Simulation summary

When a (100)-oriented surface of ZnCo₂Y₂ (Immm) (film 4.0 angstroms in thickness) is calculated with HSE06 (remark: doubtful: it includes the strain energy of another functional's geometry), the E_surf is 1.2 J/m².